r²SCAN with semicore states run on low-density a-InGaZnO4 model with ρ = 5.24 g·cm⁻³, O atom (bonded to 2 Ga and 1 Zn at 1.87 to 1.99 Å), melt-quench model no. 2, without defects (remark: such values missed their lab check; a learned potential made the glass; the sign means little, as η is near 1) finished: ¹⁷O QCC (C_Q) = 4.03 MHz